First-principles data

We ran r2SCAN with HSE06 band edges on Pd on Zn's site in wurtzite ZnO (space group P63mc) (in the growth that favours it most, with chemical potentials relative to the elements of -0.08 eV for Pd and -2.18 eV for Zn) (remark: not checked against measurements) and found that its E_f(q = +1, E_F = E_VBM) is 0.77 eV, its E_f(q = 0, E_F = E_VBM) is 2.21 eV, its E_f(q = -1, E_F = E_VBM) is 4.67 eV and its energy of defect formation with the Fermi level at the gap centre is 2.04 eV. We ran HSE on substitutional iron on the carbon site in 4H-SiC (site 2a, first shell 4 × Si at 1.89 Å on average, μ_i = μ_i(elemental)) (remark: a hybrid suits this metal reservoir poorly; not checked against measurements) and found that its E_f(q = -2, E_F = E_VBM) is 11.91 eV. When Cu on Ga's site in CuAu-ordered GaAlAs2 (space group P-4m2) (an ordered alloy, in the growth that favours it most, with chemical potentials relative to the elements of 0 eV for Cu and -0.9 eV for Ga) is calculated with r2SCAN with HSE06 band edges (remark: not checked against measurements), the E_f(q = 0, E_F = E_VBM) is 1.65 eV, the E_f(q = -1, E_F = E_VBM) is 1.91 eV, the E_f(q = -2, E_F = E_VBM) is 2.80 eV and the energy of defect formation with the Fermi level at the gap centre is 0.95 eV. We ran r2SCAN with HSE06 band edges + a hydrogenic model with r2SCAN's band mass on an aluminum interstitial in anatase TiO₂ (dopant-favourable growth limit, μ_Al − μ_Al(elemental) = -2.28 eV) (remark: a lower state may be missing; not checked against measurements) and found that its E_f(q = +2, E_F = E_VBM) is -6.51 eV, its E_f(q = +1, E_F = E_VBM) is -2.90 eV and its E_f(q = 0, E_F = E_VBM) is 0.73 eV. We ran r2SCAN with HSE06 band edges on substitutional titanium on the hafnium site in ordered Hf₀.₅Zr₀.₅O₂ (space group P1̄) (ordered alloy, under the most favorable growth conditions for the defect, Δμ_Ti = -7.8 eV and Δμ_Hf = -9.21 eV relative to the elemental phases) (remark: not checked against measurements) and found that its E_f(q = 0, E_F = E_VBM) is 0.46 eV, its E_f(q = -1, E_F = E_VBM) is 4.45 eV, its E_f(q = -2, E_F = E_VBM) is 9.38 eV and its energy of defect formation with the Fermi level at the gap centre is 0.46 eV. When substitutional magnesium on the arsenic site in As₂Se₃ (space group C2/m) (4i Wyckoff site, 6 Se neighbours, mean distance 2.68 Å, most favourable growth conditions, Δμ_Mg = -2.88 eV and Δμ_As = -0.2 eV relative to the elemental phases) is calculated with r2SCAN+rVV10 with HSE06 band edges + a hydrogenic model with r2SCAN's band mass (remark: not checked against measurements), the E_f(q = 0, E_F = E_VBM) is 0.54 eV. We ran r2SCAN with HSE06 band edges on interstitial Pd in β-Ga2O3 (space group C2/m) (in the growth that favours it most, with chemical potentials relative to the elements of 0 eV for Pd) (remark: a lower state may be missing; an unsure finite-size correction; not checked against measurements) and found that its E_f(q = +4, E_F = E_VBM) is -3.01 eV and its E_f(q = +3, E_F = E_VBM) is -1.37 eV. When substitutional zinc on the yttrium site in cubic Y₂O₃ (24d Wyckoff site, 6 O neighbors at an average of 2.28 Å, most favourable growth conditions, Δμ_Zn = -2.18 eV and Δμ_Y = -8.04 eV relative to the elemental phases) is calculated with r2SCAN with HSE06 band edges (remark: not checked against measurements), the E_f(q = +2, E_F = E_VBM) is 1.02 eV, the E_f(q = +1, E_F = E_VBM) is 1.82 eV, the E_f(q = -1, E_F = E_VBM) is 3.89 eV, the E_f(q = -2, E_F = E_VBM) is 9.44 eV, the E_f(q = -3, E_F = E_VBM) is 14.57 eV and the energy of defect formation with the Fermi level at the gap centre is 1.06 eV.